crystal; symmetry; method; spectral position of the reflectivity minimum [nm]; dip reflectivity R_dip [%]
TlAmS2; R-3m; r2SCAN+rVV10; 400; 22
barium lanthanum tantalum nitride BaLa2Ta2N6; #139; DFT (r2SCAN); 630; 27
silver tantalum telluride AgTa2Te4; #6; r2SCAN+rVV10; 520; 34
CaRhGeSi2; #107; DFT (r2SCAN); 510; 45
ZrFeRh4Zn2; P4/mmm; DFT (r2SCAN); 540; 52
Ti2Fe3Ir; P63/mmc; DFT (r2SCAN); 390; 50
strontium lanthanum platinum boride SrLaPt8B2; #191; DFT (r2SCAN); 480; 48
strontium magnesium zinc germanide Sr2Mg3ZnGe4; #115; DFT (r2SCAN); 680; 37
ThCu2 intermetallic; #191; DFT (r2SCAN); 440; 40
Sr5Au4Ge; P4/mmm; DFT (r2SCAN); 460; 22
Li2MgTl intermetallic; #225; DFT (r2SCAN); 670; 53
Sr3In11 intermetallic; #71; DFT (r2SCAN); 690; 64
La4NiZn3; P4/mmm; DFT (r2SCAN); 620; 57
strontium iron fluoride SrFeF6; #166; r2SCAN+U; 450; 4
Y2Mg3Cu; R-3m; DFT (r2SCAN); 440; 43
YCr2Si2C; #123; DFT (r2SCAN); 610; 44
Ti2IrPdCu2Al2; #115; DFT (r2SCAN); 480; 39
Heusler Ni2MnGe; -; DFT (r2SCAN); 700; 37
La5MgZn4 intermetallic; #123; DFT (r2SCAN); 660; 59
YIrAl2 intermetallic; #63; DFT (r2SCAN); 440; 44
BiTiS2; R-3m; DFT (r2SCAN); 560; 42
Sc6PN2S3; #12; DFT (r2SCAN); 560; 20
barium zinc arsenide BaZnAs2; #139; r2SCAN+rVV10; 630; 20
Sb3O2S3; #139; r2SCAN+rVV10; 470; 32
MgNi3In2; Cmmm; DFT (r2SCAN); 410; 34
Zr4Rh3Ir intermetallic; #139; DFT (r2SCAN); 490; 34
nickel tin sulfide NiSnS; #198; DFT (r2SCAN); 570; 46
CaLa4Bi5 intermetallic; #71; r2SCAN+rVV10; 560; 31
TiTa2Nb2 intermetallic; #12; DFT (r2SCAN); 540; 46
Ca2Ag3AlSn4; P-4m2; DFT (r2SCAN); 620; 47
Sc4BBr3Cl2; #12; DFT (r2SCAN); 420; 16
TiCu5Ga2; P4/mmm; DFT (r2SCAN); 600; 46